DFT results

Cs2SiSe3 (C2/m) by PBEsol => theoretical minimum direct band gap 2.25 eV
Be$_{4}$N$_{7}$Nb$_{4}$ (P6$_{3}$/m, #176) by HSE06 => theoretical minimum direct band gap 0.68 eV, theoretical E$_{g}$ (with SOC) 0.67 eV
Ag$_{3}$NbTe$_{4}$ (P-43m, #215) by r²SCAN+rVV10 => theoretical minimum direct band gap 1.57 eV
FeNiSb$_{2}$Th$_{2}$ (I-42d, #122) by HSE06 => theoretical minimum direct band gap 1.06 eV, theoretical E$_{g}$ (with SOC) 0.74 eV